PBEsol predicts that NbMoAl₆ (space group P4/mmm, #123) has an elastic stiffness constant C33 of 276.5 GPa, an elastic stiffness constant C44 of 104.3 GPa, a Poisson's ratio (Voigt–Reuss–Hill average) of 0.238, a polycrystalline longitudinal elastic wave velocity v_l of 7.351 km/s, a transverse elastic wave velocity in the polycrystal of 4.312 km/s and a Debye temperature from elastic constants of 574.1 K. PBEsol gives ordered Cd₀.₂Mg₀.₂Zn₀.₆O (space group P1, #1) (-1.2% uniaxial strain along [010]) an E_strain of 0.562 meV atom⁻¹ and a uniaxial normal stress (compression negative) of -1.099 GPa. HSE06 gives Ag₃ScGa₂Se₆ (space group I4̄, #82) a calculated direct gap E_g,dir of 2.076 eV. PBEsol predicts that BaLaCuS₂Se (space group Cmcm, #63) has a cell volume per atom of 25.6 Å^3/atom.